{"compound": "Cs3Li2Br5", "space_group": "Imm2", "system": "neutral Cs vacancy (site 2 of 2), 30-atom cell, from the pure elements", "method": "DFT-PBEsol", "remark": "doubtful: it relaxed to a cell whose proportions differ from the given one's by over 8%", "defect formation enthalpy ΔHf [eV]": 4.60}
{"compound": "SnGe11", "space_group": "P-4m2, tetragonal", "system": "neutral Ge vacancy (site 1 of 6), Ge-rich limit, 24-atom supercell", "method": "hybrid DFT (HSE06)", "remark": "doubtful: it includes the strain energy of another functional's geometry", "defect formation enthalpy ΔHf [eV]": 3.12}
{"compound": "ordered Ga0.375Al0.625Sb", "space_group": "R3m, rhombohedral", "system": "neutral Ga vacancy (site 3 of 3), 48-atom host supercell, chemical potentials taken from the elemental phases", "method": "PET-MAD-S 1.6 (machine-learned potential)", "defect formation enthalpy ΔHf [eV]": 2.78}
{"compound": "Mg3Zr2Ga3", "space_group": "Pmmm, orthorhombic", "system": "neutral Mg vacancy (site 2 of 3), 32-atom host supercell, chemical potentials taken from the elemental phases", "method": "vdW-DF-C09", "remark": "doubtful: it includes the strain energy of another functional's geometry", "defect formation enthalpy ΔHf [eV]": 1.38}